Compound & Space group & Case & Theory & Remark & Result \\
\hline
ordered Al$_{0.25}$Ga$_{0.75}$BiS$_{2}$ & P$\bar{1}$ & - & r²SCAN & doubtful & density of states within about 0.4 eV of the Fermi energy 0.112 states/eV per atom \\
Rb2ZrCl4Br2 & C2/m & (010) surface, 3.6 Å film & r2SCAN+SOC & - & E$_{surf}$ 0.11 J m-2 \\
BeSiTe$_4$Tl$_2$ & - & (100) surface slab, ≈8-Å-thick layer with the outermost Te substituted by S, indices in the ordered crystal's lattice basis & HSE06 & - & VBM depth below vacuum 6.24 eV \\
BaBiPdSb & No. 11 & neutral palladium self-interstitial (Pd$_{\mathrm{i}}$), 32-atom supercell, elemental reference states & HSE06 & doubtful: it includes the strain energy of another functional's geometry & ΔE$_f$ -0.43 eV \\
Ba2MgBiO6 & Fm-3m & neutral H interstitial, 30-atom cell, from the pure elements & OFR2 & doubtful: it includes the strain energy of another functional's geometry & ΔE$_f$ -1.77 eV \\
BaPtSr & No. 216 & (110)-oriented surface, d$_{slab}$ = 10.5 Å & r2SCAN+SOC & doubtful: it includes the strain energy of another functional's geometry & E$_{surf}$ 0.50 J m-2 \\
Co$_{16}$Hf$_3$Ru$_4$Zr & No. 215 & - & r²SCAN & - & magnetic moment 1.27 μ_B/atom \\
Ba$_2$Mg$_6$Sn$_3$ & No. 189 & - & HSE06 & - & density of states within about 0.4 eV of the Fermi energy 0.301 states/eV per atom \\
In$_2$NTi$_6$ & No. 164 & neutral vacancy on the indium sublattice (VIn), 27-atom supercell, elemental reference states & r2SCAN+D3(BJ)-ATM & - & ΔE$_f$ 4.32 eV \\
BaGa$_2$Ni$_2$ & No. 139 & (100)-oriented surface, d$_{slab}$ = 8.3 Å & r²SCAN & - & E$_{surf}$ 0.90 J m-2 \\
Bi$_2$InTe$_4$ & No. 166 & - & HSE06+D3(BJ) & - & theoretical band gap 0.00 eV \\
GaNi$_2$V & No. 123 & (110)-oriented surface, d$_{slab}$ = 7.4 Å & GAM & - & WF 4.32 eV \\
rock-salt columbium carbide & - & aluminum substitutional on niobium (AlNb), 1-in-27 replacement & HSE06 & doubtful & substitutional energy 1.75 eV \\
CrMn$_2$Ni & No. 123 & - & PBEsol & doubtful & density of states within about 0.4 eV of the Fermi energy 1.034 states/eV per atom; largest local magnetic moment (spin contribution) 2.474 μB \\
FeNiZn$_2$ & No. 99 & neutral vacancy on the iron sublattice (VFe), 32-atom supercell, elemental reference states & BEEF-vdW & doubtful: it includes the strain energy of another functional's geometry & ΔE$_f$ 1.16 eV \\
Cd$_7$Se$_5$Te$_2$ & No. 119 & neutral antisite cadmium on the tellurium sublattice (CdTe), 28-atom supercell, elemental reference states & PET-OMat-S (machine-learned potential) & - & ΔE$_f$ 2.57 eV \\
Sc2ZrAl5 & I4/mmm & neutral Zr interstitial, 32-atom cell & r²SCAN & - & density of states within about 0.4 eV of the Fermi energy 0.533 states/eV per atom \\
Al$_3$Pt$_2$ & - & (11$\bar{2}$0) surface slab, t ≈ 8 Å, outermost Al atoms replaced with Ge & HLE17 & - & WF 5.42 eV \\
Ni$_3$Sc$_2$Zn & No. 194 & (10$\bar{1}$0)-oriented surface, d$_{slab}$ = 12.9 Å & r2SCAN+rVV10 & - & WF 3.59 eV \\
Cs2PdCuCl6 & I4/mmm & neutral Cs interstitial, 30-atom cell & LDA & - & density of states within about 0.4 eV of the Fermi energy 0.236 states/eV per atom \\
lanthanum metaborate & No. 15 & arsenic substitutional on oxygen (AsO) (site 1 of 3), 1-in-36 replacement & PBEsol & - & substitutional energy 7.89 eV \\
Zr4CSb2As & P-3m1 & (11-20) surface, 9.0 Å film & PET-OMAD-S (machine-learned potential) & - & E$_{surf}$ 1.57 J m-2 \\
Sc2O2ClBr & Pmm2 & sheet, 1 layer & HISS & - & theoretical smallest direct gap 5.712 eV; hole conductivity effective mass (directional harmonic mean) 1.006 m0 \\
AlMoNiTa & No. 216 & (110)-oriented surface, d$_{slab}$ = 10.8 Å & r²SCAN & - & density of states within about 0.2 eV of the Fermi energy 0.721 states/eV per atom \\